Computed values

a-In–Ga–Zn–O with cation ratio In:Ga:Zn = 3:2:1, O atom (bonded to 1 In and 2 Ga; 2.69 Å from the defect) at interstitial H (charge +1; as a hydroxyl; nearest metals Ga at 2.3 Å, Zn at 2.5 Å, Ga at 2.7 Å, In at 2.7 Å and Ga at 3.0 Å)
functional: r2SCAN meta-GGA
remark: such values missed their lab check; a learned potential made the glass
quadrupole coupling C_Q of ¹⁷O: 5.68 MHz
field-gradient asymmetry η: 0.60

the reaction cyclo[C(CH2CH3)CH2CH2CH2CH2]* → cyclo[C(CH2CH3)CH2CH2CH2CH]* + H* on Ir(100)
functional: rev-vdW-DF2
remark: this method missed its lab check
activation barrier from the adsorbed reactant: 0.20 eV

bare W(110), ordered monolayer of the carboxylic acid C12H22O2 (R-COOH → RCOO* + ½ H2, R = undec-10-enyl), 4.04 molecules per nm², 2 per cell
functional: r2SCAN+rVV10 on rev-vdW-DF2 geometries
remark: this kind of calculation missed its lab check; such changes were mostly too negative; a carboxylate has bent over, and binds through its carbon too
change in work function on coating: -1.42 eV

platinum (Pt) (space group Fm-3m), Pt-site Al impurity at the 60° dislocation (b = 1/2⟨110⟩), b = 1/2⟨110⟩, ξ ∥ ⟨110⟩, (111) glide plane, defect repeated periodically every 8.3 Å along the line
functional: RPBE on PBEsol geometries
remark: the same calculation in r2SCAN missed its lab check in other metals; only the best place tried, as it's hardly bound or is repelled
binding energy to the dislocation (positive if they attract): 0.02 eV

gaseous Mg(SiMe3)2, name: bis(trimethylsilyl)magnesium
functional: binary-encounter-Bethe (BEB) theory on Hartree-Fock orbitals with an ωB97M-V threshold
remark: not checked against measurements
electron energy at the peak of the ionization cross section: 64 eV

amorphous oxide of In and Zn in the atomic ratio 1:5, O atom (bonded to 2 In and 2 Zn; 2.97 Å from the defect) at an O vacancy (charge +2; the missing O was bonded to 4 Zn; nearest metals Zn at 2.2 Å, Zn at 2.2 Å, Zn at 2.3 Å, Zn at 2.6 Å and In at 2.9 Å)
functional: LAK on r2SCAN geometries
remark: such values missed their lab check; a learned potential made the glass
quadrupole coupling C_Q of ¹⁷O: 1.98 MHz

a single Ru adatom at an A step (with a square microfacet) of Au(111)
functional: transition-state theory on PBEsol with r2SCAN+rVV10's prefactor
remark: the same calculation in r2SCAN+rVV10 missed its lab check on barriers; the adatom is metastable, as it's lower once it enters or rearranges the surface
rate per path of hopping along the step's foot (25 °C): 0.23 s⁻¹
rate per path of hopping along the step's foot (100 °C): 100 s⁻¹
rate per path of hopping along the step's foot (250 °C): 110000 s⁻¹
rate per path of hopping along the step's foot (400 °C): 5.5e+06 s⁻¹

Si(111), with one CH3 on each top Si atom, etch step (*Si)3Si(CH3) + HF(g) + HF(g) → (*Si)3SiF + CH4(g) + HF(g) (HF replacing CH3, with a second HF as the proton's relay), 1.15 nm² cell
functional: HSE06-D3(BJ)//r2SCAN+rVV10
remark: r2SCAN+rVV10 missed its lab check on barriers; a lower path may exist
activation barrier (from the adsorbed state): 2.27 eV
transition-state energy (relative to the separated reactants): 1.80 eV
reverse barrier (from the adsorbed products): 3.49 eV

MoC (space group P-6m2), interstitial Na
functional: r2SCAN meta-GGA
remark: not checked against measurements
solution energy (against bulk Na): 10.45 eV

amorphous oxide of Ga and Zn in the atomic ratio 1:2, O atom (bonded to 1 Ga and 2 Zn; 2.82 Å from the defect) at an O vacancy holding one H (charge +1; as H on metal; the missing O was bonded to 1 Ga and 2 Zn; nearest metals Ga at 1.8 Å, Zn at 1.9 Å, Zn at 2.4 Å, Zn at 3.3 Å and Zn at 3.4 Å)
functional: LAK on r2SCAN geometries
remark: such values missed their lab check; a learned potential made the glass
quadrupole coupling C_Q of ¹⁷O: 4.28 MHz

a-In–Ga–Zn–O with cation ratio In:Ga:Zn = 2:1:3, O atom (bonded to 1 In, 2 Ga and 1 Zn at 1.90 to 2.32 Å), pristine, quenched model 7
functional: LAK on r2SCAN geometries
remark: such values missed their lab check; a learned potential made the glass
quadrupole coupling C_Q of ¹⁷O: -1.51 MHz

a-Mo48N12O40, quenched from the melt
functional: r2SCAN on PBEsol geometries
remark: a learned potential made the glass
rough share of the projected density of states at the Fermi level (on Mo): 88 %
rough share of the projected density of states at the Fermi level (on N): 3 %
rough share of the projected density of states at the Fermi level (on O): 9 %

polar orthorhombic (Pca21) HfO2 with La on 12.5% of the cation sites and F on 6.25% of the anion sites, stress-free, one quasi-random Hf28La4O60F4 cell, single domain, axis 1 the long one and 3 along the polarization as counted from fluorite
functional: r2SCAN meta-GGA
remark: not checked against measurements
piezoelectric constant e33: -1.04 C/m²
piezoelectric constant e31: -1.83 C/m²
piezoelectric constant e32: -1.16 C/m²
piezoelectric constant e15: -0.27 C/m²
piezoelectric constant e24: 0.54 C/m²

Rh(CH2CHCH2)(CO)2* → Rh(CO)2* + CH2CHCH2* on CO/Rh(111) (CO precoverage = 7.9 nm⁻²), lateral cell area: 1.01 nm²
functional: optB88-vdW//rev-vdW-DF2
remark: the same calculation in rev-vdW-DF2 missed its lab check on clean surfaces' barriers; the barrier may be too high, as the path starts above the reactants' lowest state; the layer rearranges into a higher form than its reference, and a lower one may exist; a lower path may have been missed
activation barrier from the adsorbed reactant: 2.04 eV
energy of the transition state relative to the gas-phase reactant: -0.16 eV

wurtzite zinc oxide (space group P63mc), substitutional Ag on the Zn site next to a vacancy on the Zn sublattice, charge 0, spin 1/2, about Cs symmetry, nucleus: Zn with 4 O at 1.97 to 1.98 Å, 2.99 Å from the atom with the most spin
functional: HSE06 hybrid DFT
remark: the isotropic part lacks core polarization
principal ⁶⁷Zn hyperfine value (smallest in size): -3.73 MHz
principal ⁶⁷Zn hyperfine value (middle in size): -3.98 MHz
principal ⁶⁷Zn hyperfine value (largest in size): -3.99 MHz

bare tetragonal W2N(001), of the β-Mo2N type, etch step HBr(g) → Br (on 2 W) + H (on 1 W) (HBr splitting its H-Br bond, starting over W and N), A = 1.46 nm² per surface cell
functional: r2SCAN+rVV10
remark: not checked against measurements; no saddle was found; the surface is metastable, as it has a lower form
activation barrier (from the start of the path): 0.00 eV

hydroxylated (001) face of anatase-phase TiO2 bearing 4.7 terminal OH groups per square nanometer, O atom (in C2H7O3Ti; bonded to C and Ti, and to Ti of the surface) of the adsorbed product of the step O-Ti(OMe)3* + H2O → O-Ti(OH)(OMe)2* + MeOH (earlier: Ti(OMe)4 monomer binds at O-H and loses OMe as MeOH), adsorbate coverage of 0.78 per nm²
functional: PBEsol ΔSCF on r2SCAN+rVV10 geometries
remark: its lab check passed, but had no case like this; the real surface's full reconstruction is left out; the product may have lower forms
core-level O 1s binding energy (from the vacuum level of the adsorbate-free surface, calibrated to one measured line): 537.28 eV
core-level O 1s binding-energy shift (relative to the substrate's own line): 1.59 eV

α-cristobalite SiO2(101) slab bearing 4.9 single silanols (≡Si-OH) per square nanometer of surface, band of the O-H stretch of weakly hydrogen-bonded OH bonded to Si (2 modes per cell) at the reacting site before the step O-Ru(C5H5)* + HCOOH → O-Ru(O2CH)* + CpH (earlier: RuCp2 binds at O-H and loses Cp as CpH), A_cell = 1.6 nm²
functional: rev-vdW-DF2
remark: not checked against measurements
infrared intensity (per cell, field normal to the surface): 15 km/mol

Al2O3 (amorphous) on In2O3(001) (bixbyite), Al atom (bonded to 4 O at 1.71 to 1.81 Å; 2.5 Å from the defect's centre; 0.7 Å into the amorphous Al2O3 from the interface) at an O vacancy (charge +2; 1.9 Å into the amorphous Al2O3 from the interface) in a stack
functional: HSE06 ΔSCF
remark: atoms' shifts narrowly missed their lab check; one small model of the interface; includes a wider rearrangement of the stack; the frozen core made Al's shifts 12% off in test molecules
core-level Al 2p binding-energy shift (relative to the mean line inside the amorphous Al2O3 without the defect): -0.44 eV

a-Al2O3/β-Ga2O3(-201), O atom (bonded to 1 H at 0.99 Å and 2 Al at 1.79 to 1.83 Å; bonded to the added H; 3.7 Å into the amorphous Al2O3 from the interface) at interstitial H (charge +1; 4.5 Å into the amorphous Al2O3 from the interface) in a stack
functional: HSE06 hybrid DFT
remark: one small model of the interface; the glass has partly ordered; includes a wider rearrangement of the stack
intrinsic-atomic-orbital (IAO) charge of O (ground state): -0.77 e

bare Al(111), band of the symmetric C-H stretch of CH3 bonded to N (2 modes per cell) at the reacting site after the step SiMe3* → SiMe2* + Me* (earlier: SiMe3(NMe2) dissociates at its bond to NMe2), 1.1 nm² cell
functional: rev-vdW-DF2
remark: not checked against measurements; the product may have lower forms
infrared intensity (per cell, field normal to the surface): 11 km/mol

the aqueous cleavage of the Sn-N bond of Sn(OH)3-NHSn(OH)3 (a cluster model of the oxidised surface of a nitride of Sn) by water, 3 further explicit waters, in pure water, hydrolysis
functional: ωB97M-V/SMD//B3LYP-D4
remark: this method missed its lab check; the change with temperature is unreliable; the metal has fewer neighbors than in many solids, so may react far more easily than its film; the metal may hold too few waters; ωB97M-V's barriers on metals are below measured ones; forms with a further bridge, which can be much lower, were left out
Gibbs energy barrier at 80 °C (largest rise from the reactants or any minimum reached first): 70.7 kJ/mol
log10 of the Eyring rate per bond in s⁻¹ (80 °C, in pure water): 2.4
Gibbs energy barrier at 160 °C (largest rise from the reactants or any minimum reached first): 72.9 kJ/mol
log10 of the Eyring rate per bond in s⁻¹ (160 °C, in pure water): 4.2

fluorinated monoclinic ZrO2(-111), with 18.0 F per nm², reaction Zr* + F* + HNMe2(g) → Zr(NMe2)* + HF(g) at a top Zr atom (originally bonded to 6 F; already out on the surface, 6.4 Å from its lattice site), in a rebuilt form of the surface, 1.33 nm² cell
functional: r2SCAN+rVV10
remark: not checked against measurements; includes a rearrangement of the surface; the surface has many rebuilt forms, and lower ones may exist; the surface is metastable, as it has a lower form
reaction energy of the ligand's uptake: 0.72 eV

diffusion of the N vacancy along the Σ13 (510)[001] symmetric tilt grain boundary in rock-salt TiN
functional: DFT (PBEsol)
remark: not checked against measurements
segregation energy from the same defect in bulk TiN (negative if bound): -0.06 eV

surface AlH(CH3)2 splitting into AlH(CH3) and CH3, all adsorbed, on Al/Sc-terminated Al3Sc(111) precovered with 3.0 C5H5 (Cp) per nm², lateral cell area: 2.03 nm²
functional: rev-vdW-DF2
remark: this method puts whole depositions too far uphill; the surface itself rearranges; may include a further rebuilding of the surface
reaction energy (each species adsorbed separately): -0.25 eV

wet-chemical oxidation of the Si-H bond in a SiH(SiH3)2-H cluster representing silicon by aqueous HO2⁻, no extra waters treated explicitly, 1 molar etchant, oxidation in multiple steps
functional: ωB97M-V/SMD//B3LYP-D4
remark: this method missed its lab check; probably too high, as this functional overestimates saddles with a long O-O bond; with so few waters the separated reactants lie too high, so the etchant seems too reactive
Gibbs energy of the second transition state relative to the separated reactants (H-O forms, Si-H breaks and O-O breaks, 25 °C): 55.8 kJ/mol

monoclinic (P21/c) Hf0.5Zr0.5O2 with Sc on 12.5% of the cation sites and Mo on 6.25% of the cation sites, stress-free, one quasi-random Hf13Zr13Sc4Mo2O64 cell
functional: r2SCAN+rVV10
mean Bader charge of Sc: 2.12 e
mean Bader charge of Hf: 2.72 e
mean Bader charge of Zr: 2.68 e
mean Bader charge of Mo: 2.85 e
mean Bader charge of O: -1.32 e

vacancy-compensated Sc-doped Pca2₁ ZrO2, Sc on 12.5% of cation sites and vacancies on 3.12% of O sites, (111) film with ε_xx = ε_yy = 0% in the film plane, one quasirandom Zr28Sc4O62 supercell, monodomain, index 1 for the long axis, index 3 for the polarization direction relative to fluorite
functional: r2SCAN meta-GGA
remark: not checked against measurements; the polar phase is strongly distorted; functionals disagree widely
piezoelectric constant d33,f of a clamped film (along its normal): 0.95 pm/V

amorphous SiO2 network averaging 1/6 OH group per Si atom (model stoichiometry Si36O75H6), reaction Si-O + H2S → Si-SH + H-O of one molecule with one Si-O bond, via the lowest-energy TS located among the bonds studied
functional: PBE0-D3(BJ) on r2SCAN+rVV10 geometries
remark: barely checked against measurements; the glass is a bond-switching model; probably about 0.2 eV too low, to judge by coupled cluster on molecules
activation barrier (from the molecule's lowest state beside the bond): 1.38 eV

O vacancy near the interface of Al2O3/SiO2 on Si(001), 2.2 Å into a-SiO2 from interface 3, where SiO2 meets Al2O3 (second interface), neighbours: 1 Al, 1 Si
functional: r2SCAN meta-GGA
remark: one site in one model; shallow levels aren't counted
stable charge across the gap of Si: 0.00 e

zinc-blende ZnS(110), with one H2S for each top Zn, a third of them split into SH and H, band of the wag of SH2 bonded to Zn (the highest in wavenumber of 3 such; one mode per cell) at the reacting site after the step S-H* + MoO2Cl2 → S-MoO2Cl* + HCl, 1.2 nm² cell
functional: DFT (PBEsol)
remark: the product may have lower forms
harmonic wavenumber: 650 cm-1

otherwise adsorbate-free Si0.5Ge0.5(001) 2×1 surface, epitaxially strained to Si (−2.0%), reaction SiCl3* → SiCl2* + Cl* (decomposition of an adsorbed fragment; the group's Cl moves to a surface Si atom that is two bonds from its site, and its Si atom bonds to a surface Ge atom that is two bonds from its site) at the two atoms of one dimer (Si-SiCl3 and Si-Cl), lateral cell area of 2.36 nm²
functional: transition-state theory on r2SCAN+rVV10
remark: this method missed its lab check on barriers; a state with two lone dangling bonds may have a lower, spin-polarized form; one random arrangement of the alloy
log10 of the rate constant of crossing the barrier in s⁻¹ (400 °C): 7.4